DFT results

rutile titanium(IV) oxide [P42/mnm, no. 136], Cr-for-Ti substitution (Cr_Ti), charge 0, spin 1, about C2 symmetry, nucleus: Ti with 6 O at 1.90 to 2.01 Å, 2.93 Å from the atom with the most spin, mean of 2 alike
functional: HSE
remark: hardly checked against measurements for such a metal
smallest-magnitude principal value of the ⁴⁷Ti hyperfine tensor: -2.45 MHz
intermediate-magnitude principal value of the ⁴⁷Ti hyperfine tensor: -2.79 MHz
largest-magnitude principal value of the ⁴⁷Ti hyperfine tensor: -3.33 MHz
core contribution to A_iso(⁴⁷Ti): 0.16 MHz